Q: What does AM05 give for barium hafnium zirconium oxide (Ba2HfZrO6) (R-3m, rhombohedral) (in the Pb2HfZrO6 lattice)?
A: The calculated band gap is 3.26 eV.

Task: estimate the GGA-PBEsol result for Na4BaS2Cl2 (P4/mmm, tetragonal) (remark: without LO-TO splitting).
Answer: highest zone-center phonon frequency 321 cm-1

Q: What does vdW-DF give for ZnO (P63/mmc)?
A: The energy relative to the zinc blende structure is 269.7 meV/atom.

Q: What does r²SCAN+rVV10 give for PbZnTe2 (P63mc)?
A: The calculated band gap is 0.70 eV.

Task: estimate the GGA-PBE result for RuNi3Ge2Si2 (Pm, monoclinic).
Answer: formation energy -0.38 eV/atom

Task: estimate the GW (G0W0 from PBE) result for gallium aluminum phosphide (Ga2AlP3) (P3m1, trigonal).
Answer: calculated band gap 2.13 eV

Task: estimate the PET-OMat-S (machine-learned potential) result for zirconium silicide (ZrSi) (Cmmm, orthorhombic) (remark: without LO-TO splitting).
Answer: highest zone-center phonon frequency 339 cm-1

Task: estimate the r²SCAN result for Cd2Zn2S3Te (Pmmm, orthorhombic).
Answer: density 5.842 g/cm³, mean distance to the nearest neighbour 2.654 Å, lattice constant a 3.863 Å, lattice constant b 5.392 Å, lattice constant c 7.907 Å and mean distance from the Zn site to its 6 nearest neighbours 2.742 Å

Task: estimate the HSEsol result for InAl6P5As2 (Imm2, orthorhombic).
Answer: calculated smallest direct gap 1.830 eV

Q: What does B3PW91 give for rock-salt AgCl (Fm-3m) (+1.6% uniaxial strain along [001])?
A: The calculated band gap is 2.18 eV.
Experiment gives unstrained AgCl (rock-salt, Fm-3m) a band gap of 3.2 eV (300 K, indirect).

Task: estimate the MACE-MPA-0 (machine-learned potential) result for rubidium nickel telluride (Rb2NiTe2) (Immm, orthorhombic) (ε_[010] = -2%, uniaxial).
Answer: energy relative to the unstrained cell 1.046 meV/atom and uniaxial stress, positive in tension -0.469 GPa

Q: What does optB88-vdW give for LaB2 (P6/mmm) (+3% biaxial strain in the (11-20) plane) (remark: doubtful)?
A: The energy relative to the unstrained cell is 1.341 meV/atom.